{"compound": "amorphous InGaZnO4 with 6.9 OH per nm²", "system": "In atom (bonded to 3 N, and to O of the surface) of intact adsorbed In(NMe2)3, coverage 0.86 per nm²", "method": "r²SCAN+rVV10", "remark": "one small patch, and a learned potential made the glass; the surface is metastable, as it has a lower form", "smallest bonded In–N distance [Å]": 2.09, "longest In–N bond length [Å]": 2.22, "bond length between adsorbate In and surface O [Å]": 2.09, "vertical distance above the highest heavy atom of the adsorbate-free surface [Å]": 0.1}